- Ru at the Σ9 (221)[1-10] symmetric tilt grain boundary in fcc Rh, substituting for Rh 3.6 Å from the boundary plane, one solute atom per 0.87 nm²: r²SCAN (remark: this method missed its lab check) impurity segregation energy with respect to the substitutional position in bulk Rh (negative = attractive) -0.05 eV